When Zr(NEtMe)4 adsorbed on Si(111), with one CH3 on each top Si atom (molecular adsorbate, areal density 0.65 nm⁻²) is calculated with r2SCAN+rVV10, the shortest nonbonded distance from adsorbate H to surface H is 2.23 Å.
When the gas-phase dissociative electron attachment e⁻ + ClF2 → ClF + F⁻ is calculated with ωB97M-V//ωB97X-D3(BJ) (remark: not checked against measurements), the thermochemical threshold energy at 0 K is -2.59 eV.
We ran r²SCAN on Cl at an interstitial site in amorphous In-Ga-Zn oxide (In:Ga:Zn = 1:2:1 at. ratio) (site where the -1 charge state is a chloride anion, Cl coordinated to one Zn at 2.31 Å and two In at 2.96 and 2.99 Å, EF at the conduction band edge, with respect to 1/2 Cl2) (remark: a learned potential made the glass; not checked against measurements; one site in one model) and found that its formation energy (charge -1) is -1.77 eV.
When a Ga atom (neighbours O at 1.76, 1.84 and 1.86 Å; H at 1.62 Å; nearest metal Ga at 2.95 Å; 1.62 Å from the defect) at an O vacancy holding one H (charge +1; as H on metal; the missing O was bonded to 3 Ga; nearest metals Ga at 1.7 Å, Ga at 1.8 Å, Ga at 2.2 Å, Ga at 3.5 Å and Ga at 3.5 Å) in amorphous Ga-Zn oxide (Ga:Zn = 5:1) is calculated with LAK ΔSCF on r2SCAN geometries (remark: not checked against measurements; a learned potential made the glass; without the cell's charged background, about 0.2 eV higher per unit of positive charge), the core-level Ga 2p binding-energy shift (relative to its element's mean in the defect-free film) is 0.17 eV.